Computed values

Calculations on ScRh3 [Pm-3m] with PET-OMAD-S (machine-learned potential) (remark: without LO-TO splitting) yield a highest zone-center phonon frequency of 254 cm-1. With PBEsol, we obtain for NaCuC2 [P4/mmm] (remark: without LO-TO splitting) a highest zone-center phonon frequency of 1967 cm-1. With MACE-MPA-0 (machine-learned potential), we obtain for MgPt2Al [I4/mmm, tetragonal] (in the MgPt2In lattice) (remark: without LO-TO splitting) a highest zone-center phonon frequency of 253 cm-1. With LDA, we obtain for LiTiNO [P-6m2, hexagonal] (remark: without LO-TO splitting) a highest zone-center phonon frequency of 647 cm-1. Calculations on Ca3AsBr3 [Pm-3m, cubic] with r2SCAN (remark: without LO-TO splitting) yield a highest zone-center phonon frequency of 196 cm-1. With rev-vdW-DF2, we obtain for TiNbZn2 [P4/mmm, tetragonal] (+2% [100] uniaxial strain) (remark: without LO-TO splitting) a highest zone-center phonon frequency of 281 cm-1. Calculations on ZrSn2O6 [P-31m] with PBEsol (remark: without LO-TO splitting) yield a highest zone-center phonon frequency of 697 cm-1. Calculations on ordered Cs1.5Li1.5P [R-3m, rhombohedral] (in the Cs3Li3As2 lattice) with PBEsol (remark: without LO-TO splitting) yield a highest zone-center phonon frequency of 491 cm-1. With r2SCAN, we obtain for InGa2BAs4 [Pmm2, orthorhombic] (remark: without LO-TO splitting) a highest zone-center phonon frequency of 567 cm-1. With HSE06, we obtain for BeCd4SeTe4 [Imm2] (remark: without LO-TO splitting) a highest zone-center phonon frequency of 423 cm-1. Calculations on TiMoCu [P4/nmm] with PBEsol (remark: without LO-TO splitting) yield a highest zone-center phonon frequency of 292 cm-1. With SevenNet-0 (machine-learned potential), we obtain for CdAlSiN3 [P21] (+3% biaxial strain in the (100) plane) (remark: without LO-TO splitting) a highest zone-center phonon frequency of 819 cm-1. Calculations on MgZnSSe [R3m] (+3% biaxial strain in the (10-10) plane, other dimensions held) with PBEsol (remark: without LO-TO splitting) yield a highest zone-center phonon frequency of 351 cm-1. Experiment gives CdSe (phase not stated) at ambient pressure a zone-centre TO phonon of 20.9 meV (mode labelled Gamma15). With LDA, we obtain for CdSe [Fm-3m, cubic] (at 1 GPa) (remark: without LO-TO splitting) a highest zone-center phonon frequency of 114 cm-1. Calculations on H2Ba2SOI2 [Cm, monoclinic] (in the H2Pb2SOI2 lattice) with r²SCAN+rVV10 (remark: without LO-TO splitting) yield a highest zone-center phonon frequency of 3756 cm-1. Calculations on InGaAl2O6 [R-3, rhombohedral] (-0.5% [0001] uniaxial strain) with PBEsol (remark: without LO-TO splitting) yield a highest zone-center phonon frequency of 689 cm-1. Calculations on CuAlI4 [I-4, tetragonal] with r2SCAN (remark: without LO-TO splitting) yield a highest zone-center phonon frequency of 324 cm-1. With r2SCAN, we obtain for Hf2Mn3Fe [R-3m, rhombohedral] (+2% [0001] uniaxial strain) (remark: doubtful; without LO-TO splitting) a highest zone-center phonon frequency of 325 cm-1. With MACE-MPA-0 (machine-learned potential), we obtain for Ta2MoC2Si [I4mm] (remark: without LO-TO splitting) a highest zone-center phonon frequency of 546 cm-1. With MEAM (force field), we obtain for CuPt4 [I4/m] (remark: without LO-TO splitting) a highest zone-center phonon frequency of 172 cm-1. Calculations on SrGa2B2N [I4/mmm, tetragonal] with HSE06 (remark: without LO-TO splitting) yield a highest zone-center phonon frequency of 1314 cm-1. With r²SCAN+D3(BJ), we obtain for RbNa2TaSe4 [I-42m, tetragonal] (at 8 GPa) (remark: without LO-TO splitting) a highest zone-center phonon frequency of 301 cm-1. With PET-OMAD-S (machine-learned potential), we obtain for Cd4SSe2Te [P-4m2, tetragonal] (remark: without LO-TO splitting) a highest zone-center phonon frequency of 249 cm-1. With r2SCAN, we obtain for In4AlPSb4 [R3m, rhombohedral] (in the Ga4AlPSb4 lattice) (remark: without LO-TO splitting) a highest zone-center phonon frequency of 374 cm-1.